Relaxed structures from a DFT study of P on B's site at the B core of the 90° Shockley partial in BAs (F-43m)

They can include metastable forms and reference structures, such as a clean host or a free molecule. Learned potentials proposed many of the starting structures, and made any amorphous part.

The defect in the dipole's cell (As288B287P), relaxed in r2SCAN:
576
Lattice="16.5858 -16.6472 0.0114 18.557 16.6472 -0.0169 0 0 13.5337" pbc="T T T"
As 17.329 -14.204 0.031
B 19.237 -13.49 0.029
As 13.285 -11.45 0.019
As 19.149 -11.419 0.02
B 15.235 -10.74 0.021
B 21.064 -10.697 0.013
As 9.278 -8.695 0.015
As 15.202 -8.659 0.016
As 21.038 -8.643 0.01
B 11.251 -7.975 0.004
B 17.159 -7.965 0.016
As 17.18 -5.89 0.016
As 22.986 -5.909 0.002
B 24.929 -5.258 0.018
B 7.251 -5.193 0.01
B 13.262 -5.184 0.011
B 19.14 -5.198 0.012
As 24.958 -3.213 0.018
As 30.645 -3.217 0
As 7.17 -3.106 0.006
As 13.349 -3.098 0.011
As 19.226 -3.126 0.014
B 3.214 -2.43 0.029
B 15.36 -2.417 0.014
B 21.188 -2.438 0.005
As 21.374 -0.365 0.003
As 32.367 -0.375 0.005
As 15.585 -0.343 0.025
B 17.564 0.352 0.01
As 17.797 2.424 0.012
As 29.996 2.364 0.018
As 6.471 2.498 0.004
As 12.084 2.587 0.013
B 25.812 2.977 0
B 19.785 3.117 0.01
B 31.936 3.121 0.015
B 14.022 3.188 0.012
As 25.842 5.105 -0.002
As 14.084 5.239 0.006
As 19.89 5.191 0.009
B 27.835 5.826 0
B 16.028 5.908 0.007
B 21.873 5.871 0.009
As 16.055 7.968 0.006
As 21.903 7.955 0.007
B 12.193 8.645 0.006
B 23.873 8.643 0.007
B 17.997 8.661 0.005
As 12.184 10.686 0.015
As 17.976 10.731 0.005
As 23.852 10.738 0.003
B 14.107 11.38 -0.004
B 19.915 11.431 0.005
As 19.837 13.506 0.008
B 15.947 14.18 0.002
B 26.896 -2.595 0.061
As 2.992 -0.338 0.076
B 1.003 0.356 0.051
B 6.696 0.405 0.066
B 11.768 0.571 0.233
As 27.12 -0.595 0.257
P 9.945 0.524 0.992
As 10.306 -3.015 1.599
As 29.439 -0.543 1.559
As 9.296 2.709 1.56
B 7.354 5.979 1.645
As 14.406 -14.219 1.718
B 16.331 -13.502 1.72
As 16.234 -11.43 1.712
As 22.033 -11.389 1.696
B 12.252 -10.793 1.708
B 18.168 -10.729 1.71
As 12.234 -8.682 1.701
As 18.135 -8.658 1.706
As 23.928 -8.636 1.678
B 8.289 -7.978 1.708
B 14.208 -7.975 1.709
B 20.075 -7.959 1.703
B 25.874 -7.998 1.694
As 25.872 -5.97 1.699
As 8.286 -5.852 1.699
As 14.23 -5.882 1.71
As 20.094 -5.895 1.702
B 27.803 -5.315 1.734
B 16.211 -5.197 1.709
B 22.041 -5.215 1.696
B 10.275 -5.139 1.652
As 4.238 -3.109 1.723
As 16.297 -3.117 1.714
As 22.107 -3.148 1.697
B 29.695 -2.567 1.691
B 24.058 -2.49 1.705
B 6.197 -2.372 1.735
B 12.394 -2.364 1.687
B 18.282 -2.426 1.707
As 18.464 -0.351 1.713
As 24.182 -0.404 1.67
B 20.442 0.339 1.693
B 33.24 0.343 1.704
B 14.721 0.372 1.734
As 26.726 2.292 1.738
As 14.911 2.446 1.709
As 20.733 2.408 1.701
As 3.633 2.457 1.713
B 28.867 2.966 1.7
B 16.871 3.13 1.707
B 22.77 3.075 1.697
B 5.509 3.201 1.694
B 11.201 3.318 1.689
As 28.823 5.104 1.693
As 16.969 5.201 1.701
As 22.853 5.161 1.7
As 11.21 5.334 1.692
B 24.858 5.818 1.704
B 13.152 5.943 1.697
B 18.931 5.892 1.7
As 24.875 7.941 1.697
As 13.161 7.981 1.699
As 18.965 7.968 1.699
B 15.093 8.661 1.698
B 20.925 8.66 1.698
As 15.072 10.717 1.698
As 20.907 10.743 1.698
B 16.995 11.42 1.696
B 22.863 11.45 1.698
As 16.919 13.487 1.694
B 18.831 14.199 1.698
As 18.621 16.291 1.71
As 27.795 -3.287 1.757
As 12.771 -0.302 1.787
B 26.156 0.266 1.828
B 3.962 0.379 1.776
As 6.03 -0.271 1.871
B 9.386 -2.351 3.314
As 9.88 -0.31 3.255
B 30.25 0.296 3.335
B 8.316 3.311 3.305
As 8.324 5.333 3.321
As 17.326 -14.205 3.412
B 19.235 -13.489 3.413
As 13.278 -11.457 3.4
As 19.146 -11.423 3.402
B 15.231 -10.747 3.401
B 21.065 -10.715 3.395
As 9.277 -8.696 3.398
As 15.201 -8.666 3.399
As 21.034 -8.659 3.392
B 11.246 -7.965 3.387
B 17.157 -7.97 3.398
B 22.964 -7.975 3.378
As 17.18 -5.894 3.397
As 22.97 -5.935 3.386
As 11.257 -5.846 3.373
B 24.911 -5.313 3.385
B 13.251 -5.169 3.402
B 19.14 -5.202 3.395
B 7.306 -5.126 3.402
As 24.922 -3.293 3.386
As 30.631 -3.199 3.406
As 13.315 -3.074 3.417
As 19.223 -3.13 3.395
As 7.282 -2.99 3.403
B 3.195 -2.434 3.407
B 15.344 -2.41 3.411
B 21.184 -2.445 3.39
As 21.344 -0.369 3.385
As 32.276 -0.382 3.36
As 2.966 -0.342 3.424
B 23.302 0.29 3.365
B 0.989 0.355 3.406
B 17.557 0.354 3.424
As 17.799 2.426 3.401
As 23.708 2.353 3.413
As 29.964 2.369 3.378
As 12.033 2.494 3.388
As 6.45 2.562 3.405
B 25.809 2.995 3.448
B 13.986 3.147 3.396
B 19.788 3.118 3.394
B 31.921 3.11 3.383
As 25.839 5.114 3.418
As 14.068 5.214 3.39
As 19.894 5.195 3.392
B 27.836 5.825 3.392
B 16.017 5.895 3.392
B 21.879 5.877 3.389
B 10.252 5.977 3.38
As 10.252 8.003 3.385
As 16.048 7.96 3.39
As 21.912 7.968 3.388
B 12.197 8.643 3.393
B 17.991 8.657 3.39
B 23.89 8.664 3.387
As 12.187 10.675 3.404
As 17.97 10.728 3.389
As 23.882 10.775 3.385
B 14.1 11.392 3.394
B 19.908 11.427 3.388
As 19.825 13.501 3.388
B 15.934 14.182 3.382
B 26.824 -2.598 3.457
As 15.561 -0.336 3.456
B 11.826 0.406 3.454
As 26.513 -0.59 3.678
B 6.923 0.568 3.698
B 8.548 0.59 4.452
As 24.249 -0.56 4.951
As 9.187 2.542 4.953
B 7.36 5.967 5.042
As 14.384 -14.224 5.098
B 16.318 -13.511 5.101
As 16.226 -11.436 5.096
As 22.029 -11.381 5.095
B 12.276 -10.759 5.09
B 18.163 -10.735 5.094
As 12.25 -8.664 5.082
As 18.129 -8.664 5.09
As 23.931 -8.641 5.068
B 8.287 -7.981 5.091
B 14.217 -7.966 5.088
B 20.069 -7.969 5.085
B 25.871 -7.982 5.085
As 25.869 -5.953 5.09
As 8.287 -5.859 5.09
As 14.239 -5.879 5.088
As 20.086 -5.908 5.086
B 27.806 -5.306 5.101
B 16.218 -5.196 5.089
B 22.029 -5.236 5.079
B 10.273 -5.149 5.073
As 27.787 -3.275 5.12
As 22.085 -3.184 5.08
As 4.218 -3.127 5.089
As 16.309 -3.12 5.094
As 10.298 -3.034 5.066
B 24.026 -2.576 5.07
B 29.65 -2.5 5.087
B 6.152 -2.372 5.091
B 12.342 -2.356 5.129
B 18.295 -2.425 5.09
As 18.496 -0.351 5.101
As 29.463 -0.409 5.073
B 20.471 0.344 5.086
B 33.2 0.339 5.075
B 3.844 0.374 5.123
As 26.974 2.337 5.125
As 14.891 2.444 5.099
As 20.731 2.415 5.088
As 3.628 2.462 5.094
B 16.863 3.125 5.09
B 22.75 3.091 5.086
B 28.946 3.073 5.092
B 5.509 3.221 5.1
B 11.128 3.189 5.071
As 11.177 5.249 5.068
As 16.966 5.199 5.086
As 22.847 5.174 5.084
As 28.874 5.16 5.082
B 24.845 5.849 5.09
B 13.124 5.905 5.08
B 18.93 5.889 5.084
As 13.149 7.953 5.081
As 18.964 7.964 5.081
As 24.869 7.955 5.082
B 15.085 8.646 5.08
B 20.923 8.654 5.081
As 15.069 10.704 5.079
As 20.903 10.736 5.078
B 16.99 11.421 5.079
B 22.855 11.438 5.077
As 16.916 13.494 5.078
B 18.832 14.201 5.079
As 18.618 16.291 5.078
As 5.793 -0.288 5.173
B 27.493 0.293 5.203
B 14.592 0.376 5.155
As 12.52 -0.265 5.264
As 8.664 -0.272 6.44
B 9.128 -2.339 6.674
As 21.43 -0.373 6.745
B 23.466 0.297 6.733
As 23.747 2.364 6.749
B 8.335 3.269 6.678
As 8.318 5.296 6.724
As 17.324 -14.206 6.794
B 19.233 -13.492 6.794
As 13.28 -11.452 6.787
As 19.147 -11.422 6.786
B 15.233 -10.742 6.788
B 21.061 -10.698 6.781
As 9.281 -8.692 6.785
As 15.201 -8.66 6.784
As 21.035 -8.646 6.778
B 11.254 -7.975 6.772
B 17.159 -7.966 6.783
B 22.969 -7.961 6.763
As 11.273 -5.869 6.758
As 17.182 -5.89 6.783
As 22.981 -5.917 6.772
B 24.921 -5.269 6.782
B 7.254 -5.179 6.78
B 13.264 -5.182 6.779
B 19.144 -5.199 6.78
As 24.955 -3.228 6.784
As 30.629 -3.201 6.772
As 7.183 -3.088 6.775
As 13.349 -3.095 6.785
As 19.232 -3.125 6.783
B 26.882 -2.602 6.818
B 3.211 -2.43 6.794
B 15.361 -2.416 6.783
B 21.203 -2.444 6.775
As 32.311 -0.375 6.786
As 2.986 -0.339 6.832
As 15.585 -0.342 6.8
B 30.34 0.287 6.791
B 0.991 0.355 6.804
B 6.729 0.402 6.844
B 17.569 0.351 6.785
As 17.798 2.424 6.783
As 29.981 2.361 6.789
As 6.482 2.496 6.778
As 12.068 2.561 6.797
B 25.821 3.012 6.772
B 19.788 3.115 6.781
B 31.925 3.116 6.782
B 14.003 3.184 6.78
As 25.845 5.124 6.768
As 14.079 5.234 6.776
As 19.891 5.191 6.777
B 27.839 5.832 6.772
B 16.022 5.908 6.775
B 21.875 5.871 6.778
B 10.246 5.957 6.755
As 10.249 7.989 6.76
As 16.053 7.969 6.773
As 21.905 7.956 6.775
B 12.194 8.636 6.769
B 23.875 8.647 6.776
B 17.994 8.663 6.772
As 12.185 10.669 6.775
As 17.974 10.734 6.771
As 23.856 10.744 6.771
B 14.099 11.389 6.764
B 19.913 11.432 6.771
As 19.834 13.507 6.772
B 15.934 14.184 6.768
As 27.088 -0.591 6.963
B 11.605 0.578 7.067
B 9.954 0.573 7.759
As 9.327 2.548 8.299
As 23.929 -8.638 8.448
B 10.278 -5.135 8.419
As 10.305 -3.017 8.361
B 7.355 5.978 8.414
As 14.407 -14.219 8.482
B 16.33 -13.5 8.484
As 16.234 -11.429 8.479
As 22.034 -11.387 8.462
B 12.254 -10.792 8.478
B 18.168 -10.727 8.476
As 12.236 -8.682 8.469
As 18.137 -8.655 8.474
B 8.289 -7.974 8.476
B 14.21 -7.974 8.477
B 20.077 -7.955 8.471
B 25.869 -7.992 8.464
As 25.87 -5.962 8.472
As 14.233 -5.88 8.477
As 20.1 -5.89 8.472
As 8.288 -5.849 8.465
B 27.809 -5.338 8.484
B 16.215 -5.195 8.477
B 22.049 -5.207 8.466
As 27.81 -3.326 8.495
As 4.237 -3.108 8.487
As 16.304 -3.115 8.481
As 22.126 -3.139 8.472
B 29.693 -2.564 8.478
B 24.081 -2.48 8.474
B 6.192 -2.368 8.498
B 12.386 -2.356 8.453
B 18.293 -2.425 8.476
As 29.425 -0.534 8.489
As 18.498 -0.352 8.473
As 24.261 -0.404 8.481
As 12.735 -0.284 8.533
B 20.504 0.337 8.464
B 26.2 0.277 8.534
B 33.245 0.344 8.463
B 3.954 0.379 8.535
B 14.698 0.369 8.496
As 26.737 2.301 8.491
As 14.904 2.444 8.472
As 20.751 2.406 8.466
As 3.632 2.458 8.477
B 28.869 2.963 8.472
B 16.866 3.129 8.472
B 22.787 3.068 8.469
B 5.506 3.205 8.455
B 11.175 3.316 8.453
As 28.828 5.102 8.466
As 16.967 5.201 8.466
As 22.86 5.158 8.466
As 11.205 5.32 8.46
B 24.861 5.824 8.475
B 13.143 5.942 8.464
B 18.929 5.892 8.466
As 24.876 7.944 8.466
As 13.16 7.978 8.466
As 18.965 7.968 8.464
B 15.091 8.663 8.463
B 20.924 8.661 8.464
As 15.071 10.718 8.462
As 20.907 10.743 8.464
B 16.993 11.423 8.461
B 22.861 11.452 8.464
As 16.917 13.49 8.459
B 18.829 14.201 8.46
As 18.621 16.292 8.464
As 6.016 -0.268 8.627
As 9.852 -0.244 9.775
B 8.339 3.288 10.015
B 22.972 -7.958 10.145
As 11.258 -5.847 10.136
B 9.397 -2.305 10.056
As 27.12 -0.587 10.125
B 30.386 0.293 10.129
As 29.988 2.361 10.15
As 12.031 2.49 10.134
As 8.328 5.311 10.08
B 10.248 5.979 10.142
As 17.328 -14.203 10.176
B 19.236 -13.484 10.175
As 13.285 -11.454 10.168
As 19.148 -11.418 10.168
B 15.236 -10.743 10.169
B 21.067 -10.708 10.159
As 9.279 -8.696 10.165
As 15.204 -8.662 10.166
As 21.04 -8.649 10.16
B 11.248 -7.965 10.155
B 17.161 -7.966 10.165
As 17.185 -5.89 10.165
As 22.986 -5.91 10.157
B 24.927 -5.26 10.159
B 13.252 -5.167 10.168
B 19.146 -5.196 10.163
B 7.305 -5.12 10.166
As 24.962 -3.216 10.172
As 30.644 -3.204 10.174
As 13.316 -3.072 10.173
As 19.238 -3.124 10.165
As 7.29 -2.981 10.159
B 26.893 -2.596 10.181
B 3.193 -2.434 10.17
B 15.345 -2.409 10.175
B 21.203 -2.436 10.165
As 21.406 -0.365 10.169
As 32.349 -0.371 10.154
As 2.961 -0.341 10.18
As 15.566 -0.336 10.203
B 23.384 0.282 10.2
B 0.992 0.357 10.165
B 11.787 0.407 10.2
B 17.568 0.353 10.18
As 23.728 2.347 10.187
As 17.802 2.426 10.162
As 6.457 2.569 10.157
B 25.815 2.987 10.209
B 13.98 3.148 10.159
B 19.793 3.115 10.157
B 31.932 3.116 10.151
As 25.845 5.109 10.186
As 14.066 5.214 10.154
As 19.896 5.193 10.155
B 27.838 5.826 10.161
B 16.015 5.895 10.156
B 21.881 5.875 10.155
As 10.251 8.005 10.152
As 16.048 7.96 10.154
As 21.913 7.966 10.153
B 12.196 8.645 10.161
B 17.99 8.656 10.155
B 23.89 8.665 10.154
As 12.19 10.677 10.168
As 17.97 10.728 10.153
As 23.883 10.777 10.151
B 14.107 11.388 10.162
B 19.907 11.427 10.153
As 19.825 13.502 10.152
B 15.947 14.186 10.153
B 6.895 0.57 10.433
B 8.547 0.579 11.09
As 9.186 2.528 11.691
As 12.25 -8.664 11.848
As 23.935 -8.635 11.831
B 25.873 -7.971 11.848
B 22.035 -5.217 11.849
B 10.273 -5.144 11.833
As 10.298 -3.027 11.799
B 6.148 -2.374 11.847
As 29.555 -0.401 11.843
B 20.469 0.343 11.848
B 33.269 0.343 11.85
B 11.127 3.184 11.818
As 11.176 5.248 11.827
As 16.967 5.2 11.848
As 28.876 5.153 11.847
B 13.124 5.906 11.845
B 18.931 5.888 11.848
B 7.362 5.969 11.791
As 13.148 7.957 11.848
As 18.964 7.963 11.846
As 24.87 7.951 11.848
B 15.088 8.642 11.846
B 20.923 8.653 11.846
As 15.074 10.697 11.845
As 20.902 10.735 11.844
B 16.995 11.418 11.846
B 22.854 11.437 11.842
As 16.926 13.49 11.844
B 18.84 14.2 11.848
As 14.401 -14.222 11.867
B 16.328 -13.505 11.869
As 16.232 -11.432 11.863
As 22.03 -11.378 11.858
B 12.277 -10.76 11.858
B 18.167 -10.73 11.861
As 18.134 -8.659 11.857
B 8.287 -7.981 11.856
B 14.218 -7.965 11.856
B 20.073 -7.961 11.852
As 8.287 -5.859 11.851
As 14.239 -5.879 11.853
As 20.093 -5.899 11.854
As 25.875 -5.936 11.856
B 27.814 -5.292 11.87
B 16.218 -5.195 11.855
As 27.808 -3.259 11.88
As 22.114 -3.162 11.855
As 4.214 -3.128 11.854
As 16.31 -3.119 11.856
B 24.046 -2.495 11.859
B 29.68 -2.502 11.857
B 12.343 -2.362 11.89
B 18.295 -2.424 11.854
As 24.36 -0.474 11.866
As 18.497 -0.35 11.858
As 5.764 -0.284 11.917
B 27.55 0.269 11.929
B 3.823 0.379 11.888
B 14.605 0.376 11.908
As 26.98 2.305 11.878
As 14.895 2.444 11.855
As 20.732 2.413 11.852
As 3.626 2.467 11.857
B 16.866 3.125 11.852
B 22.751 3.09 11.852
B 28.95 3.062 11.854
B 5.51 3.224 11.853
As 22.847 5.171 11.85
B 24.846 5.842 11.855
As 18.654 16.295 11.853
As 12.542 -0.277 11.965
As 8.546 -0.362 13.014
B 9.129 -2.385 13.425
B 8.321 3.275 13.409
B 22.972 -7.956 13.527
As 11.27 -5.866 13.52
B 23.349 0.282 13.487
B 30.426 0.298 13.527
As 23.717 2.347 13.523
As 8.314 5.312 13.48
B 10.248 5.958 13.515
As 10.251 7.992 13.522
